Calculated properties

We ran r²SCAN on monoclinic C3Mo2Sc4Sn3 [#15] and found that its Sc 3d partial density of states at the Fermi level per eV per Sc atom is 0.21, its Mo 4d partial density of states at the Fermi level per eV per Mo atom is 0.56, its Sn 5s partial density of states at the Fermi level per eV per Sn atom is 0.017, its Sn 5p partial density of states at the Fermi level per eV per Sn atom is 0.15 and its C 2p partial density of states at the Fermi level per eV per C atom is 0.070. We ran r²SCAN on orthorhombic Co2MgY2 [#65] and found that its Vzz at the Y nucleus is -2.30 ×10²¹ V/m², its η of the EFG at Y is 0.67, its Vzz at the Mg nucleus is -1.30 ×10²¹ V/m², its η of the EFG at Mg is 0.20, its Mg NQCC (absolute value) is 6.27 MHz and its highest zero-field quadrupole resonance frequency of the Mg nuclei is 1.87 MHz.